Crystal  Symmetry  Case  Theory  Result  expt.
Pb26BeS27  I4/mmm  -  r2SCAN+rVV10  formation energy -0.65 eV per atom  -
Cs₄Se₄Sn  Pnma  -  hybrid DFT (HSE06)  calculated band gap 2.72 eV  -
K₂MoO₄  C2/m  -  r2SCAN+rVV10  density 3.21 g/cm³; energy above competing phases -126 meV/atom; cohesive energy 5.05 eV/atom  density 3.105 g/cm³ (monoclinic, X-ray powder diffraction)
AsB₃P₂  Cc  (331̄) surface  DFT (r2SCAN)  surface energy 1.91 J/m²  -
BC₉N₂  Cm  -  r2SCAN+rVV10  formation energy -0.11 eV per atom  -
Hf₂Hg₂N₃Zr₂  P3̄m1  (0001) surface, slab: large  BEEF-vdW, on RPBE's structures  adsorption energy of O by BEEF-vdW 1.74 eV  -
Gd₂O₁₀Rb₅Sc₃  C2/m  -  r2SCAN+U, at the ground state's structure  estimated depth of Ce³⁺'s 5d level below the conduction band 0.18 eV  -
MoTeO6  R-3  -  r2SCANh  volume 12.0 Å³ per atom  -
Mg8Ge3SiO16  P-4m2  interstitial H  DFT (r2SCAN)  binding energy of one added H atom -2.51 eV; volume that one added H atom takes up 13.5 Å³; change of the cell's net moment with one H atom added 1 μB  -
HfMgN₂  I4₁/amd  -  hybrid DFT (HSE06)  formation energy -1.54 eV per atom  -
Li₄Cu(C₆H₄O₃N)₄(OH)·3H₂O  P1  -  DD-r2SCANH with spin-orbit coupling  calculated band gap 4.77 eV  -
F₁₂LiMg₂Na₃Zn₂  I4₁/acd  -  DFT (r2SCAN)  shear modulus 23 GPa; Young's modulus 60 GPa  -